DFT results

| formula | functional | calculated electronic band gap [eV] |
|---|---|---|
| antiperovskite Y3SnC | TM | 0.00 |